Simulation summary

Ba2TiO3(TeO3) (R3), (11-20)-oriented surface by r²SCAN => surface energy per unit area 0.53 J/m²
FeVO4-II by HSE06 => magnetic moment per atom 0.00 μ_B/atom